According to RPBE//r2SCAN+rVV10, the reaction HfCpCl3 → HfCl3* + C5H5* (HfCpCl3 = trichloro(cyclopentadienyl)hafnium) on clean cobalt (0001) surface (slab cell with a surface area of 0.84 nm²) (remark: not checked against measurements) has a reaction energy (from the separated reactants to the adsorbed products) of 0.14 eV.
According to r2SCAN+rVV10, an inhibitor layer of hexanethiol (bound by HexSH → C6H13S* + ½ H2) on clean molybdenum (110) surface (in-plane cell area 1.54 nm², areal density of 0.7 molecules/nm²) has a fraction of the surface covered by the molecules' van der Waals spheres of 0.27, a diameter of the widest opening of 8.3 Å and a mean height of the molecules' top atoms above the surface of 5.0 Å.
According to ωB97M-V//r2SCAN+rVV10, the reaction Si-H* + PH2(tBu) → Si-PH(tBu)* + H2 (PH2(tBu) = (tert-butyl)phosphine) on Si₀.₅Ge₀.₅(100)-(2×1):H (1 H per dimer atom) (slab cell with a surface area of 1.22 nm²) (remark: r2SCAN+rVV10 missed its lab check on barriers; one random arrangement of the alloy) has an activation barrier (from the adsorbed state) of 2.28 eV and a transition-state energy (relative to the separated reactants) of 1.82 eV.
At the transition-state theory on HSE06-D3(BJ)//r2SCAN+rVV10 level, the reaction C6H15Si* + H2O → C6H16OSi + H* at a full inhibitor layer of butyl(dimethylamino)dimethylsilane (bound by SiMe2(nBu)(NMe2) + H* → SiC6H15* + C2H7N; 2.5 per nm²) on a-HfO₂ with an OH site density of 6.7 sites/nm² (in-plane cell area 1.19 nm², pressure of the gas 10 Pa) (remark: r2SCAN+rVV10 missed its lab check on layers' densities and losses; one patch of a glass that a learned potential made; the saddle may be that of another motion; with estimated vibrations) shows a log10 of the rate constant of the reaction from the adsorbed state in s⁻¹ (250 °C) of 1.4.
At the transition-state theory on rev-vdW-DF2//r2SCAN+rVV10 level, the reaction RuCp2 → C10H9Ru* + H* (by C-H scission, and then H2O leaves to the gas, taking the surface's OH with it; RuCp2 = bis(cyclopentadienyl)ruthenium) on amorphous MoO3 with 4.1 OH per nm² (a model of molybdenum's native oxide) (1.46 nm² cell, gas at 10 Pa) (remark: this method missed its lab check on sticking probabilities; a lower path may exist; a spin crossing wasn't calculated; a structure isn't fully relaxed; from a constrained structure, not a true saddle; its electronic state is in doubt; one patch of a glass that a learned potential made; the path was followed in a higher electronic state; with estimated vibrations) shows a log10 of the reverse rate constant in s⁻¹ (250 °C) of -0.2 and a log10 of the reaction probability per collision (250 °C) of -10.7.
At the transition-state theory on HSE06-D3(BJ)//r2SCAN+rVV10 level, the reaction [C6H6N]* + Ru(EtCp)2 → EtCp* + [C6H6N]Ru(EtCp) (Ru(EtCp)2 = bis(ethylcyclopentadienyl)ruthenium) at a full inhibitor layer of aniline (bound by aniline + OH* → C6H6N* + H2O; 4.9 per nm²) on hydroxylated (0001) face of hexagonal wurtzite ZnO with OH in bridging positions at 5.6 groups per nm² (in-plane cell area 1.44 nm², pressure of the gas 10 Pa) (remark: not checked against measurements; a surface atom is drawn up, over an unknown barrier; from a constrained structure, not a true saddle; the polar slab has an unscreened field; with estimated vibrations) shows a Arrhenius activation energy of the reaction from the adsorbed state (250 °C) of 6.17 eV, a log10 of the rate constant of the reaction from the adsorbed state in s⁻¹ (250 °C) of -45.8 and a log10 of the reaction probability per collision (250 °C) of -57.4.
According to r2SCAN+rVV10, the reaction C2H5O* → C2H4 + O* + H* at a full inhibitor layer of ethanol (bound by EtOH → C2H5O* + ½ H2; 6.7 per nm²) on bare TiN(100) (1.78 nm² cell) (remark: this method missed its lab check on layers' densities and losses) has an activation barrier of 2.12 eV, a reaction energy (to the adsorbed products) of 1.63 eV, a reaction energy (to the separated products) of 2.04 eV and a desorption energy of the gaseous product of 0.41 eV.
At the rev-vdW-DF2//r2SCAN+rVV10 level, the reaction O-H* + Ru(EtCp)2 → O-Ru(EtCp)* + EtCpH (Ru(EtCp)2 = bis(ethylcyclopentadienyl)ruthenium) at a full inhibitor layer of (dimethylamino)trimethylsilane (bound by SiMe3(NMe2) + H* → SiC3H9* + C2H7N; 2.5 per nm²), less one molecule per cell, on a-Si₂N₂O (NH₂: 1.7 nm⁻², OH: 3.4 nm⁻², NH: 3.4 nm⁻²) (slab cell with a surface area of 1.18 nm²) (remark: not checked against measurements; its edge-sharing tetrahedra may be unusually reactive; one patch of a glass that a learned potential made; the slab has a lower form) shows a transition-state energy (relative to the separated reactants) of 2.04 eV, an activation barrier (from the adsorbed state) of 2.68 eV, a shift of the transition-state energy by the inhibitor (inhibited less uninhibited surface, each at its best site) of 0.86 eV, a reaction energy (from the separated reactants to the adsorbed products) of 1.56 eV and a reaction energy (from the separated reactants to the separated products) of 2.11 eV.